Computed values

Task: estimate the r2SCAN+rVV10 result for Br6CsIn2Y (No. 146).
Answer: distance to the next valence band 0.58 eV

Q: What does DFT-r2SCAN give for B4H12O3Sr3 (No. 36)?
A: The distance to the next valence band is 0.00 eV.

Task: estimate the r2SCAN+rVV10 result for AgScSnTe3 (Cmcm).
Answer: distance to the next valence band 0.14 eV

Q: What does DFT-r2SCAN give for O5PbSr4 (No. 79)?
A: The distance to the next valence band is 1.29 eV.

Q: What does DFT-r2SCAN give for potassium tetracyanoplatinate (No. 56)?
A: The distance to the next valence band is 0.00 eV.

Q: What does r2SCAN+rVV10 give for GaNaP2Se6 (No. 163)?
A: The distance to the next valence band is 0.00 eV.

Q: What does DFT-r2SCAN give for CrH6Lu2 (No. 225)?
A: The distance to the next valence band is 0.00 eV.

Task: estimate the r2SCAN+rVV10 result for C3H3O3N2Br (No. 11).
Answer: distance to the next valence band 0.38 eV

Q: What does r2SCAN+rVV10 give for CsLaSnI6 (P312)?
A: The distance to the next valence band is 0.75 eV.

Q: What does r2SCAN+rVV10 give for Br8Cd2Cs3Rb (No. 164)?
A: The distance to the next valence band is 0.00 eV.

Q: What does DFT-r2SCAN give for BaMg2P2 (No. 139)?
A: The distance to the next valence band is 0.65 eV.

Q: What does r2SCAN+rVV10 give for C4H11N9O8 (P-1)?
A: The distance to the next valence band is 0.07 eV.

Q: What does r2SCAN+rVV10 give for C11H20AuClN4O (No. 2)?
A: The distance to the next valence band is 0.11 eV.

Q: What does r2SCAN+rVV10 give for CdCl6KLa (No. 163)?
A: The distance to the next valence band is 0.00 eV.

Q: What does DFT-r2SCAN give for F6K5Na (No. 12)?
A: The distance to the next valence band is 0.00 eV.

Task: estimate the DFT-r2SCAN result for HLa2NTe (No. 119).
Answer: distance to the next valence band 0.00 eV

Q: What does DFT-r2SCAN give for Al2Ca4MgO14Si3 (No. 1)?
A: The distance to the next valence band is 0.16 eV.

Q: What does r2SCAN+rVV10 give for Al2Cl8Hg (No. 15)?
A: The distance to the next valence band is 0.00 eV.

Task: estimate the DFT-r2SCAN result for IrK4Rh3S8 (No. 166).
Answer: distance to the next valence band 0.13 eV

Task: estimate the r2SCAN+rVV10 result for β-mercuric iodide.
Answer: distance to the next valence band 0.00 eV

Task: estimate the DFT-r2SCAN result for Ag5SbSe4 (No. 36).
Answer: distance to the next valence band 0.11 eV

Q: What does DFT-r2SCAN give for BaF6SnZn (No. 143)?
A: The distance to the next valence band is 1.46 eV.

Task: estimate the DFT-r2SCAN result for Al3RhS6 (No. 148).
Answer: distance to the next valence band 0.05 eV

Q: What does r2SCAN+rVV10 give for C19H15FO2 (No. 2)?
A: The distance to the next valence band is 0.01 eV.